## In5CoCa (P4/mmm)
r2SCAN results
elastic shear modulus: 34.4 GPa
modulus of elasticity: 86.0 GPa
Poisson ratio: 0.25
D_calc: 7.08 g cm⁻³
bulk modulus −V(∂P/∂V): 57.1 GPa
AU: 0.06

## PdIrCaSi2 (I-4m2)
r2SCAN results
elastic shear modulus: 61.0 GPa
modulus of elasticity: 158 GPa
Poisson ratio: 0.29
D_calc: 7.74 g cm⁻³
bulk modulus −V(∂P/∂V): 127 GPa
AU: 0.29

## Ta4ZnTe4Se4 (F-43m)
r2SCAN+rVV10 results
elastic shear modulus: 36.9 GPa
modulus of elasticity: 93.8 GPa
Poisson ratio: 0.27
D_calc: 8.35 g cm⁻³
bulk modulus −V(∂P/∂V): 68.2 GPa
AU: 0.22

## SrNiGe (P213)
r2SCAN results
elastic shear modulus: 28.2 GPa
modulus of elasticity: 74.6 GPa
Poisson ratio: 0.32
D_calc: 5.58 g cm⁻³
bulk modulus −V(∂P/∂V): 69.9 GPa
AU: 0.24

## SnPd5Mg4 (P4/mmm)
r2SCAN results
elastic shear modulus: 24.7 GPa
modulus of elasticity: 68.9 GPa
Poisson ratio: 0.39
D_calc: 7.65 g cm⁻³
bulk modulus −V(∂P/∂V): 107 GPa
AU: 10

## TlInC2O6 (C2/c)
r2SCAN results
elastic shear modulus: 17.7 GPa
modulus of elasticity: 48.2 GPa
Poisson ratio: 0.36
D_calc: 5.46 g cm⁻³
bulk modulus −V(∂P/∂V): 49.0 GPa
AU: 11

## C14H12N2O2 (Pc)
r2SCAN+rVV10 results
elastic shear modulus: 4.1 GPa
modulus of elasticity: 11.1 GPa
Poisson ratio: 0.34
D_calc: 1.42 g cm⁻³
bulk modulus −V(∂P/∂V): 10.8 GPa
AU: 9.0

## Mg2SeBr2 (R-3m)
r2SCAN+rVV10 results
elastic shear modulus: 17.3 GPa
modulus of elasticity: 43.3 GPa
Poisson ratio: 0.25
D_calc: 3.97 g cm⁻³
bulk modulus −V(∂P/∂V): 25.5 GPa
AU: 2.6